Within PBEsol ΔSCF on r²SCAN+rVV10 geometries, a C atom (bonded to 3 H and Al; one of 2 alike) of intact adsorbed AlHMe2 on amorphous Al2O3 with 7.2 OH per nm² (coverage 0.90 per nm²) (remark: its lab check passed, but had no case like this; one small patch, and a learned potential made the glass; the surface is metastable, as it has a lower form; a bond of the surface opens) is found to have a C 1s BE (vs. E_vac of the adsorbate-free surface, one-point calibration to experiment) of 288.27 eV.
Within transition-state theory on rev-vdW-DF2 on r²SCAN+rVV10 geometries, one HCl molecule in porous organosilicate glass (SiCOH) with a CH3:Si ratio of 2:3 (Si27C18O45H54 model) (remark: not checked against measurements; the glass is a bond-switching model; may hold only below about 10^5 Pa; uncertain by an order of magnitude or more; a real film may be far more permeable; in some cells a lower path may be missing, or the top is approximate, as no saddle converged, or the gas only turns or shifts at the saddle) is found to have a log10 P (P in mol m⁻¹ s⁻¹ Pa⁻¹, dilute gas, 25 °C, median of 5 cells) of -10.1.
Within RPBE, Mo substituting for Si at the (211) twin boundary in C11b MoSi2 (Γ = 1/0.85 nm⁻² (antisite atoms)) (remark: not checked against measurements) is found to have a segregation energy at the free surface minus that at the interface per antisite atom (both negative if bound), with the antisite atom in its as-cleaved surface site of 0.71 eV.
Within HSE06+rVV10 on r²SCAN+rVV10 geometries, 1T-TiS2 monolayer, free-standing, with adjacent upper-face and lower-face S vacancies at minimum separation and one Al atom (remark: not checked against measurements; the empty opening is metastable; assumes that the spin changes freely) is found to have a penetration barrier through the sheet from the landing site of 1.52 eV.